DFT results

With HSE06 ΔSCF on r2SCAN geometries, we obtain for a Zn atom (with a share of the trapped electrons; neighbours O at 1.97, 2.03 and 2.18 Å; nearest metal Ga at 2.44 Å; 1.89 Å from the defect) at an O vacancy holding one H (charge -1; as H on metal; the missing O was bonded to 1 In, 1 Ga and 2 Zn; nearest metals Ga at 1.7 Å, Zn at 1.9 Å, In at 2.4 Å, Zn at 2.5 Å and Ga at 3.5 Å) in amorphous InGaZnO4 (cooled at 3 K/ps) (remark: not checked against measurements; a learned potential made the glass; it may ionize in a larger cell; metals trap two of the electrons, and in HSE06 such forms are almost never as stable as charge +1; without the cell's charged background, about 0.2 eV higher per unit of positive charge) a core-level Zn 2p binding-energy shift (relative to its element's mean in the defect-free film) of -0.49 eV. Calculations on CH3CCCCH3 adsorbed on Al-terminated RuAl(100) with optB88-vdW//rev-vdW-DF2 (remark: the same calculation in rev-vdW-DF2 missed its lab check) yield a formation energy (against CH4(g) and H2(g)) of 5.21 eV. Calculations on Ni(iPr-dad)2 adsorbed on Al/Ni-terminated NiAl(110) (iPr-dad: 1,4-diisopropyl-1,4-diazabutadiene) with detailed balance with unit sticking on rev-vdW-DF2 (remark: this method missed its lab check on binding energies) yield a log10 of the desorption rate constant in s⁻¹ (200 °C) of 6.7, a log10 of the desorption rate constant in s⁻¹ (300 °C) of 8.8 and a log10 of the desorption rate constant in s⁻¹ (400 °C) of 10.1. Calculations on the gas-phase reaction MoOF4 + Si(NH2)(OSiH3)3 → Mo(OSi(OSiH3)3)(NH2)F4 (second reactant: a molecular model of an amino group on oxide; surface modeled: silicon oxynitride) with ωB97X-D3(BJ) yield a Hirshfeld charge on the Mo in the product of 1.05 e and a Hirshfeld charge on the Si at the reaction site in the product of 0.62 e. Calculations on the gas-phase dissociative electron attachment e⁻ + RuCl3(OH) → RuCl3⁻ + OH with r2SCAN-D4//ωB97X-D3(BJ) (remark: not checked against measurements) yield a thermochemical threshold energy at 0 K of -0.73 eV. With RPBE, we obtain for Al2O3 (R-3c) (corundum-type structure, in tension along [10-11], other stresses relaxed) (remark: the same calculation in r2SCAN missed its lab check) an ideal tensile strength (first peak of the true stress) of 23.9 GPa. Calculations on a pair made of a C atom occupying an O lattice site and a C atom occupying an O lattice site in monoclinic HfO2 (P21/c) (charge +1, spin 1/2, on the O site with 3 Hf at a mean 2.08 Å and the O site with 3 Hf at a mean 2.08 Å, about C1 symmetry, nucleus: O with 4 Hf at 2.13 to 2.30 Å, 2.73 Å from the atom with the most spin) with HSE06 yield a principal ¹⁷O hyperfine value (smallest in size) of -4.60 MHz, a principal ¹⁷O hyperfine value (middle in size) of -4.62 MHz, a principal ¹⁷O hyperfine value (largest in size) of -11.0 MHz and a core-polarization part of the isotropic ¹⁷O hyperfine coupling of 1.42 MHz. With RPBE//r2SCAN+rVV10, we obtain for the etch step (*O)Si(CH3)3 + HCl(g) → (*O)SiCl(CH3)2 + CH4(g) (HCl replacing CH3) on α-cristobalite SiO2(101) with 2.4 OSiMe3 and 2.4 OH per nm² (1.63 nm² cell) (remark: r2SCAN+rVV10 missed its lab check on barriers) an activation barrier (from the adsorbed state) of 1.61 eV, a transition-state energy (relative to the separated reactants) of 1.71 eV, a reverse barrier (from the adsorbed products) of 2.56 eV and an overall barrier (largest rise from any state to a later one, desorption included) of 1.71 eV. With harmonic transition-state theory on RPBE//rev-vdW-DF2, we obtain for the elementary step BH2OC(CH3)(CHC(CH3)(O))(ads) → acac(ads) + BH2(ads) on the Ir(211) surface (acac: acetylacetonate) (remark: the barrier may be far too high, as the path may not begin at the reactant's lowest pose; the saddle is mainly another motion than the bond's breaking; further bonds break past the saddle) a log10 of the backward rate constant in s⁻¹ (300 °C, per site at unit coverages) of 1.9 and a log10 of the reaction probability per collision from the gas (300 °C) of -3.7. Calculations on polar orthorhombic (Pca21) HfO2 with In on 12.5% of the cation sites and Nb on 12.5% of the cation sites (stress-free, one quasi-random Hf24In4Nb4O64 cell, uniform polarization reversal with oxygen crossing the cation planes, through Pbcm) with PBEsol (remark: the same calculation in r2SCAN+rVV10 missed its lab check; real films switch at far lower fields) yield an intrinsic coercive field from the path's steepest slope (forward) of 18.0 MV/cm and an intrinsic coercive field from the path's steepest slope (backward) of 16.5 MV/cm. Calculations on Ni hopping between interstitial positions in zincblende SiGe (an ordered alloy, path: the lowest for long-range travel, charge 0) with r2SCAN (remark: not checked against measurements) yield a migration barrier at a hydrostatic volume change of -1.5% of 0.372 eV, a migration barrier at a hydrostatic volume change of +1.5% of 0.425 eV, a migration barrier at -2% biaxial strain in the (001) plane in the most favourable orientation of 0.333 eV, a migration barrier at +2% biaxial strain in the (001) plane in the most favourable orientation of 0.420 eV, a migration barrier at -1% strain under uniaxial stress along [110] in the most favourable orientation of 0.378 eV and a migration barrier at +1% strain under uniaxial stress along [110] in the most favourable orientation of 0.403 eV. With r2SCAN+rVV10, we obtain for a polar o-phase (Pca21) ZrO2 (101) film with 8 layers of metal ions and vacuum on both sides (polar axis c, with 1 H2O taken up on each face per 37 Å² cell) (remark: not checked against measurements; it may have no barrier to the lower form; only metastable) a mean bond length of O bound to 2 cations (at the polarization's positive face) of 2.05 Å, a mean Bader charge of O bound to 2 cations (at the polarization's positive face) of -1.28 e, a mean bond length of O bound to 3 cations (at the polarization's positive face) of 2.10 Å, a mean Bader charge of O bound to 3 cations (at the polarization's positive face) of -1.30 e, a mean bond length of OH bound to 1 cation (at the polarization's positive face) of 1.96 Å and a mean Bader charge of OH bound to 1 cation (at the polarization's positive face) of -0.65 e. With r2SCAN+rVV10, we obtain for one Kr atom in amorphous SiCN:H with a hydrogen content of 21 at.% (simulation cell Si46N32C26H28) (at one cell's lowest site, centred 2.08 Å from the nearest atom of the undisturbed glass, closest contact Kr to H 2.63 Å, at rest) (remark: the glass is a bond-switching model; bonds of the glass change) a Bader charge of Kr of 0.00 e, a largest displacement of an atom of the glass of 1.45 Å and a strain energy of the glass of 0.06 eV. Calculations on the third transition state in the aqueous cleavage of the Si-O bond of SiF3-OSi(OH)3 (a cluster model of SiO2) by HO2⁻ (keeping its O-O bond) (3 further explicit waters, etchant at 1 mol/L, associative path; at this point: Si-O forms) with ωB97M-V/SMD//B3LYP-D4 yield a Si-O Wiberg bond order (bond to the leaving group) of 0.65, an intrinsic atomic orbital charge on the central Si of 1.99 e, an intrinsic atomic orbital charge on the leaving O of -1.02 e and a Si-O Wiberg bond order (forming bond) of 0.06. With unimolecular rate theory on CCSD(T)//PBE0-D3(BJ), we obtain for gaseous CHCNH2 (10 Pa in 100 Pa of N2) (remark: the same calculation in ωB97M-V missed its lab check on main-group rates; faster routes may be missing) a log10 of an upper bound on the total one-step unimolecular decomposition rate in s⁻¹ (100 °C) of -34.7, a log10 of an upper bound on the total one-step unimolecular decomposition rate in s⁻¹ (200 °C) of -24.3, a log10 of an upper bound on the total one-step unimolecular decomposition rate in s⁻¹ (300 °C) of -17.6 and a log10 of an upper bound on the total one-step unimolecular decomposition rate in s⁻¹ (400 °C) of -13.0. Calculations on the reaction AlH3(N(CH3)3)* → AlH2(N(CH3)3)* + H* on Cu(111) with RPBE//rev-vdW-DF2 (remark: it probably has a faster way to split) yield an activation barrier from the adsorbed reactant of 0.12 eV and an energy of the transition state relative to the gas-phase reactant of -0.42 eV.